Calculated properties

Task: estimate the r²SCAN result for trigonal Hf$_{10}$Ga$_6$C (P$\bar{3}$1m).
Answer: lattice constant a 7.969 Å and lattice constant c 5.683 Å

Task: estimate the HSE result for $\mathrm{Si_{In}}$ (6-fold site) in hexagonal Ni$_3$AgIn$_2$ (P$\bar{6}$m2) (substitution level 1/12).
Answer: substitution energy -0.23 eV

Q: What does optPBE-vdW give for $\mathrm{Co_{Pt}}$ in monoclinic Pt$_4$Cu$_3$Al (C2/m) (substitution level 1/16) (remark: doubtful: it includes the strain energy of another functional's geometry)?
A: The substitution energy is 1.09 eV.

Task: estimate the r²SCAN result for monoclinic In$_5$AlP$_3$Sb$_3$ (Cm).
Answer: lattice constant a 14.43 Å, lattice constant b 4.365 Å and lattice constant c 12.32 Å